DFT results

With r2SCAN, we obtain for S substituting for N (site 1 of 8) in Ge5HfN8 (Pm) (1 in 16) (remark: doubtful: it includes the strain energy of another functional's geometry) a ΔE_sub of 2.42 eV.
Calculations on Sb substituting for S (next to 1 Hf and 2 Sn) in HfSnS4 (Imma) (1 in 16) with PET-OMat-S+D3(BJ) (machine-learned potential) yield a ΔE_sub of 1.84 eV.
With LDA, we obtain for a Sb_Nb center in NbC (niobium carbide) (F4̄3m, #216) (1 out of 16) (remark: doubtful: it includes the strain energy of another functional's geometry) a ΔE_sub of 3.28 eV.
Calculations on an Al_Si center (next to 2 Ge, 1 Ir and 5 Ni) in Ni₃IrGeSi₃ (Pm, #6) (1 out of 12) with PET-MAD-S 1.6 (machine-learned potential) yield a ΔE_sub of -0.17 eV.
With r2SCAN, we obtain for Cd substituting for Ag in Ag (Fm-3m) (1 in 27) (remark: doubtful) a ΔE_sub of -0.35 eV.
Calculations on O substituting for C in In4CN3 (Pm-3m) (1 in 4) with PBEsol yield a ΔE_sub of -6.12 eV.
With PBE, we obtain for a Nb_Hf center in HfTiSi₄ (hafnium titanium silicide) (P1̄, #2) (1 out of 6) a ΔE_sub of 0.41 eV.
Calculations on a Mg_Al center in Al₄Sb₂AsP (P4̄2m, #111) (1 out of 16) with MS2 (remark: doubtful: it includes the strain energy of another functional's geometry) yield a ΔE_sub of 0.53 eV.
With PET-OMAD-S (machine-learned potential), we obtain for a Pb_Ga center (site 2 of 2) in InGa₂Al₃N₆ (indium gallium aluminum nitride) (P1, #1) (1 out of 4) a ΔE_sub of 4.06 eV.
With PBE, we obtain for Hf substituting for Sn in cubic SrSnO3 (Pm-3m) (1 in 8) a ΔE_sub of -6.29 eV.
Calculations on vanadium on the W site (site 2 of 3) in WMoSi₄ (tungsten molybdenum silicide) (P2, #3) (1 out of 6) with PBEsol yield a ΔE_sub of -0.81 eV.
Calculations on a N_O center (site 2 of 4) in BaSrTi₂O₆ (barium strontium titanium oxide) (P4mm, #99) (1 out of 24) with SevenNet-0 (machine-learned potential) yield a ΔE_sub of 4.59 eV.
Calculations on a Pb_Sn center in Au₆SnGe (gold tin germanide) (Pmm2, #25) (1 out of 4) with PBE+D3 (remark: doubtful: it includes the strain energy of another functional's geometry) yield a ΔE_sub of 0.22 eV.
Calculations on a Pb_Al center in In₂AlAs₃ (indium aluminum arsenide) (Cm, #8) (1 out of 5) with revPBE+D3(BJ) (remark: doubtful: it includes the strain energy of another functional's geometry) yield a ΔE_sub of 1.57 eV.
Calculations on a Mg_Zn center in gahnite (Al₂ZnO₄) (1 out of 4) with PBE+D3 (remark: doubtful: it includes the strain energy of another functional's geometry) yield a ΔE_sub of -2.37 eV.
Calculations on N substituting for O in RuO2 (P42/mnm) (1 in 16) with LDA (remark: doubtful: it includes the strain energy of another functional's geometry) yield a ΔE_sub of 2.22 eV.